First-principles data

rhombohedral Rh2Co4Pt(11-20) (R3m, No. 160), 6.5 Å film | PBEsol | average nearest-neighbour interatomic distance 2.405 Å | film thickness measured between the outermost atomic centers 5.393 Å | shortest interatomic distance 2.310 Å
tetragonal calcium titanate perovskite | SCAN (remark: doubtful: it includes the strain energy of another functional's geometry) | formation energy per atom -3.52 eV per atom [experimental value: CaTiO3 (α): formation enthalpy -1658.5 kJ/mol, or -3.4379 eV/atom (298 K)]
hexagonal YCuZn (P-62m, No. 189) | HSE06 | calculated band gap 0.00 eV
LaPrNi4In2 (C2/m) | MACE-MPA-0 (machine-learned potential) | Voigt–Reuss–Hill shear modulus 29.68 GPa | aggregate Young's modulus Y (VRH) 78.11 GPa | largest normal-mode wavenumber at the simulation cell's Brillouin-zone center 211.3 cm^-1 | mixing enthalpy with respect to Pmma PrNi2In and Pmma LaNi2In -0.361 meV atom⁻¹ | Hill-averaged Poisson ratio 0.316 | isotropic aggregate VP 3.719 km s⁻¹